First-principles data

When Am4 O9 Y1 (Imm2) is calculated with r2SCAN meta-GGA, the field gradient Vzz (Y) is 9.00 ×10²¹ V/m² and the field gradient's asymmetry (Y) is 0.76. We ran r2SCAN meta-GGA on SrCdSi (P63/mmc) and found that its field gradient Vzz (Si) is -1.23 ×10²¹ V/m² and its field gradient's asymmetry (Si) is 0.00. When La3 N1 Zn1 (Pnma) is calculated with r²SCAN+rVV10, the field gradient Vzz (Zn) is -1.20 ×10²¹ V/m², the field gradient's asymmetry (Zn) is 0.96, the quadrupole coupling size (Zn) is 3.53 MHz, the highest NQR line (Zn) is 0.940 MHz, the field gradient Vzz (N) is -0.58 ×10²¹ V/m² and the field gradient's asymmetry (N) is 0.65. When Co1 Ga3 Sc3 (C2/m) is calculated with r2SCAN meta-GGA, the field gradient Vzz (Co) is -3.87 ×10²¹ V/m², the field gradient's asymmetry (Co) is 0.51, the quadrupole coupling size (Co) is 39.3 MHz and the highest NQR line (Co) is 8.19 MHz. When Ho2Sn2O7 (Fd-3m) is calculated with r2SCAN meta-GGA, the field gradient Vzz (Sn) is 10.2 ×10²¹ V/m² and the field gradient's asymmetry (Sn) is 0.00. When Co2 F8 Sr1 Zn1 (P2/m) is calculated with r²SCAN+U, the field gradient Vzz (Sr) is 7.16 ×10²¹ V/m², the field gradient's asymmetry (Sr) is 0.38, the quadrupole coupling size (Sr) is 52.8 MHz, the highest NQR line (Sr) is 8.70 MHz, the field gradient Vzz (Zn) is 2.70 ×10²¹ V/m² and the field gradient's asymmetry (Zn) is 0.49. We ran r2SCAN meta-GGA on Ga3 Pd2 Zr2 (C2/m) and found that its field gradient Vzz (Zr) is -3.03 ×10²¹ V/m², its field gradient's asymmetry (Zr) is 0.50, its quadrupole coupling size (Zr) is 12.9 MHz, its highest NQR line (Zr) is 3.71 MHz, its field gradient Vzz (Pd) is 5.59 ×10²¹ V/m² and its field gradient's asymmetry (Pd) is 0.35. We ran r2SCAN meta-GGA on Al2 Ni1 Y1 (Cmcm) and found that its field gradient Vzz (Y) is -7.95 ×10²¹ V/m², its field gradient's asymmetry (Y) is 0.75, its field gradient Vzz (Ni) is 2.98 ×10²¹ V/m², its field gradient's asymmetry (Ni) is 0.20, its quadrupole coupling size (Ni) is 11.7 MHz and its highest NQR line (Ni) is 5.88 MHz. When t-LaVO$_4$ is calculated with r2SCAN meta-GGA, the field gradient Vzz (La) is 0.095 ×10²¹ V/m², the field gradient's asymmetry (La) is 0.00, the quadrupole coupling size (La) is 0.474 MHz, the highest NQR line (La) is 0.102 MHz, the field gradient Vzz (V) is -4.59 ×10²¹ V/m² and the field gradient's asymmetry (V) is 0.00. We ran r2SCAN meta-GGA on Co3 Mg1 Si7 (R$\bar{3}$c) and found that its field gradient Vzz (Mg) is 0.74 ×10²¹ V/m², its field gradient's asymmetry (Mg) is 0.00, its quadrupole coupling size (Mg) is 3.56 MHz, its highest NQR line (Mg) is 1.07 MHz, its field gradient Vzz (Co) is -3.04 ×10²¹ V/m² and its field gradient's asymmetry (Co) is 0.34. We ran r²SCAN+U on Ca1 Cu1 Mg14 O16 (Pmmm) and found that its field gradient Vzz (Ca) is -5.01 ×10²¹ V/m², its field gradient's asymmetry (Ca) is 0.47, its quadrupole coupling size (Ca) is 4.94 MHz, its highest NQR line (Ca) is 1.03 MHz, its field gradient Vzz (Cu) is 19.2 ×10²¹ V/m² and its field gradient's asymmetry (Cu) is 0.67. When In5 Pt2 Sr1 (Immm) is calculated with r2SCAN meta-GGA, the field gradient Vzz (Sr) is 6.94 ×10²¹ V/m², the field gradient's asymmetry (Sr) is 0.31, the quadrupole coupling size (Sr) is 51.2 MHz and the highest NQR line (Sr) is 8.47 MHz. When Au2 In1 Mg3 (Pmc2$_1$) is calculated with r2SCAN meta-GGA, the field gradient Vzz (In) is -5.68 ×10²¹ V/m², the field gradient's asymmetry (In) is 0.43, the quadrupole coupling size (In) is 106 MHz and the highest NQR line (In) is 17.4 MHz. We ran r2SCAN meta-GGA on Ba2Pd4In5 (Fmmm) and found that its field gradient Vzz (Ba) is 7.33 ×10²¹ V/m², its field gradient's asymmetry (Ba) is 0.83, its quadrupole coupling size (Ba) is 41.8 MHz, its highest NQR line (Ba) is 23.2 MHz, its field gradient Vzz (Pd) is -3.05 ×10²¹ V/m² and its field gradient's asymmetry (Pd) is 0.04. We ran r2SCAN meta-GGA on Ag3 Ga2 La1 (C2/m) and found that its field gradient Vzz (La) is 3.33 ×10²¹ V/m², its field gradient's asymmetry (La) is 0.49, its quadrupole coupling size (La) is 16.6 MHz and its highest NQR line (La) is 3.46 MHz. When Al1 Ba2 Li1 O4 (P2$_1$/m) is calculated with r2SCAN meta-GGA, the field gradient Vzz (Li) is 0.49 ×10²¹ V/m², the field gradient's asymmetry (Li) is 0.02, the quadrupole coupling size (Li) is 0.470 MHz, the highest NQR line (Li) is 0.235 MHz, the field gradient Vzz (Al) is -0.84 ×10²¹ V/m² and the field gradient's asymmetry (Al) is 0.39. When Cs1 Gd1 S4 Si1 (P2$_1$2$_1$2$_1$) is calculated with r²SCAN+rVV10, the field gradient Vzz (Cs) is 6.78 ×10²¹ V/m², the field gradient's asymmetry (Cs) is 0.29, the quadrupole coupling size (Cs) is 0.563 MHz, the highest NQR line (Cs) is 0.120 MHz, the field gradient Vzz (Gd) is -7.65 ×10²¹ V/m² and the field gradient's asymmetry (Gd) is 0.81. We ran r²SCAN+U on Li4FeP6O18 (P1) and found that its field gradient Vzz (Fe) is 15.4 ×10²¹ V/m² and its field gradient's asymmetry (Fe) is 0.57. We ran r2SCAN meta-GGA on Ce1 S5 Sr2 Zn1 (Cmc2$_1$) and found that its field gradient Vzz (Ce) is 7.57 ×10²¹ V/m², its field gradient's asymmetry (Ce) is 0.50, its field gradient Vzz (Zn) is 6.49 ×10²¹ V/m², its field gradient's asymmetry (Zn) is 0.56, its quadrupole coupling size (Zn) is 19.1 MHz and its highest NQR line (Zn) is 5.45 MHz. We ran r²SCAN+rVV10 on Ac1 Ag1 Br5 Tl1 (C2/c) and found that its field gradient Vzz (Tl) is 9.74 ×10²¹ V/m², its field gradient's asymmetry (Tl) is 0.75, its field gradient Vzz (Ag) is -4.57 ×10²¹ V/m², its field gradient's asymmetry (Ag) is 0.09, its field gradient Vzz (Ac) is -13.2 ×10²¹ V/m² and its field gradient's asymmetry (Ac) is 0.79. We ran r2SCAN meta-GGA on In1 Nb1 V2 (P4/mmm) and found that its field gradient Vzz (Nb) is 7.43 ×10²¹ V/m², its field gradient's asymmetry (Nb) is 0.00, its quadrupole coupling size (Nb) is 57.5 MHz, its highest NQR line (Nb) is 9.58 MHz, its field gradient Vzz (V) is -2.20 ×10²¹ V/m² and its field gradient's asymmetry (V) is 0.00. We ran r2SCAN meta-GGA on BaPd2Zn (Pmmn) and found that its field gradient Vzz (Ba) is -11.2 ×10²¹ V/m², its field gradient's asymmetry (Ba) is 0.60, its quadrupole coupling size (Ba) is 63.8 MHz, its highest NQR line (Ba) is 33.8 MHz, its field gradient Vzz (Pd) is 9.17 ×10²¹ V/m² and its field gradient's asymmetry (Pd) is 0.10. When Cu6 Si2 Zr1 (P4/mmm) is calculated with r2SCAN meta-GGA, the field gradient Vzz (Zr) is 2.36 ×10²¹ V/m², the field gradient's asymmetry (Zr) is 0.00, the quadrupole coupling size (Zr) is 10.1 MHz, the highest NQR line (Zr) is 3.02 MHz, the field gradient Vzz (Si) is 1.66 ×10²¹ V/m² and the field gradient's asymmetry (Si) is 0.00. When Nb4C2SbP (P-6m2) is calculated with r2SCAN meta-GGA, the field gradient Vzz (C) is 0.36 ×10²¹ V/m², the field gradient's asymmetry (C) is 0.00, the field gradient Vzz (Sb) is -16.7 ×10²¹ V/m², the field gradient's asymmetry (Sb) is 0.00, the quadrupole coupling size (Sb) is 219 MHz and the highest NQR line (Sb) is 65.7 MHz. When Ga1 Sr4 Zn2 (R$\bar{3}$m) is calculated with r2SCAN meta-GGA, the field gradient Vzz (Zn) is -0.22 ×10²¹ V/m², the field gradient's asymmetry (Zn) is 0.00, the quadrupole coupling size (Zn) is 0.664 MHz, the highest NQR line (Zn) is 0.199 MHz and the field gradient Vzz (Ga) is 0.03 ×10²¹ V/m². We ran r²SCAN+rVV10 on C$_6$H$_{20}$N$_3$O$_8$P (P2$_1$) and found that its field gradient Vzz (P) is 4.54 ×10²¹ V/m² and its field gradient's asymmetry (P) is 0.26. When C12H8CuN6O7 (C2/c) is calculated with r²SCAN+rVV10, the field gradient Vzz (Cu) is -10.6 ×10²¹ V/m², the field gradient's asymmetry (Cu) is 0.33, the quadrupole coupling size (Cu) is 56.1 MHz and the highest NQR line (Cu) is 28.6 MHz. We ran r2SCAN meta-GGA on Cs1 F6 Hg1 K2 (P2$_1$/c) and found that its field gradient Vzz (Cs) is -9.00 ×10²¹ V/m², its field gradient's asymmetry (Cs) is 0.59, its quadrupole coupling size (Cs) is 0.746 MHz, its highest NQR line (Cs) is 0.154 MHz, its field gradient Vzz (K) is 2.27 ×10²¹ V/m² and its field gradient's asymmetry (K) is 0.71. We ran r2SCAN meta-GGA on Ru2 Sc1 V1 (P4/mmm) and found that its field gradient Vzz (Sc) is 0.07 ×10²¹ V/m², its field gradient's asymmetry (Sc) is 0.00, its quadrupole coupling size (Sc) is 0.368 MHz, its highest NQR line (Sc) is 0.079 MHz, its field gradient Vzz (V) is -0.83 ×10²¹ V/m² and its field gradient's asymmetry (V) is 0.00. When Co1 Ir1 Ru1 (Cmcm) is calculated with r2SCAN meta-GGA, the field gradient Vzz (Co) is -1.61 ×10²¹ V/m², the field gradient's asymmetry (Co) is 0.02, the quadrupole coupling size (Co) is 16.3 MHz, the highest NQR line (Co) is 3.50 MHz, the field gradient Vzz (Ru) is 1.43 ×10²¹ V/m² and the field gradient's asymmetry (Ru) is 0.73. When CrTiN (P4/nmm) is calculated with r2SCAN meta-GGA, the field gradient Vzz (Cr) is -2.83 ×10²¹ V/m², the field gradient's asymmetry (Cr) is 0.00, the quadrupole coupling size (Cr) is 10.3 MHz, the highest NQR line (Cr) is 5.13 MHz, the field gradient Vzz (Ti) is 0.65 ×10²¹ V/m² and the field gradient's asymmetry (Ti) is 0.00. We ran r2SCAN meta-GGA on Ni5 Sr2 Zn12 (R$\bar{3}$m) and found that its field gradient Vzz (Sr) is 2.18 ×10²¹ V/m², its field gradient's asymmetry (Sr) is 0.00, its quadrupole coupling size (Sr) is 16.1 MHz and its highest NQR line (Sr) is 2.68 MHz.